tetragonal intermetallic Yb$_2$Pd$_2$Cd (#127) by r2SCAN → mean Bader basin volume (Yb) 16.4 Å³, mean Bader basin volume (Pd) 25.0 Å³, mean Bader basin volume (Cd) 25.7 Å³